Au1 Cd1 Zr1 (space group Pnma)
functional: r2SCAN
enthalpy of formation: -0.34 eV atom⁻¹

As1 Na1 Re1 Te7 W5 (space group P1)
functional: r2SCAN
enthalpy of formation: -0.16 eV atom⁻¹

Lu2 O12 W3 (space group Ia-3d)
functional: r2SCAN
enthalpy of formation: -2.79 eV atom⁻¹

ordered TiGe0.25Si1.75 (space group P-1)
functional: r2SCAN
enthalpy of formation: -0.52 eV atom⁻¹